Computed values

Formula & Case & Theory & Remark & Result \\
\hline
SiO₂/Si(001) (model 4) & Si atom (bonded to 5 O at 1.66 to 1.81 Å; 1.8 Å from the defect's centre; 3.9 Å into the amorphous SiO2 from the interface) at an O dangling bond (backed by one Si) (charge -1; 3.1 Å into the amorphous SiO2 from the interface) in a stack & HSE06 ΔSCF & atoms' shifts narrowly missed their lab check; one small model of the interface; the frozen core made Si's shifts 12% too large in test molecules & core-level Si 2p binding-energy shift (relative to the same atom without the defect) -1.07 eV \\
nitrided SiO₂ film on the polar 4H-SiC surfaces & Si atom (bonded to 4 C at 1.84 to 1.98 Å; 0.8 Å into the 4H-SiC from the interface at the Si face (0001) of 4H-SiC) in a stack & r2SCAN ΔSCF on HSE06 geometries & atoms' shifts narrowly missed their lab check; one small model of the interface; the frozen core made Si's shifts 12% too large in test molecules & core-level Si 2p binding-energy shift (relative to the mean line inside the 4H-SiC) 0.02 eV \\